First-principles data

With HSE06-D3(BJ)//r2SCAN+rVV10 with a CCSD(T) cluster correction, we obtain for the etch step (*O)Si(OH)3 + H2O(g) → *OH + Si(OH)4(g) (H2O breaking the last Si-O back bond; once the site has reacted with 1 H2O) on (0001)-oriented α-quartz (SiO$_2$) with 9.7 × 10¹⁴ geminal surface hydroxyls per cm² (simulation box with 1.44 nm² in-plane area) (remark: not checked against measurements) an E$_{ads}$ of the reactant (negative if bound) of -0.62 eV, an E(separated products) − E(separated reactants) of 1.14 eV and a ΔE (separated reactants → adsorbed products) of -0.28 eV.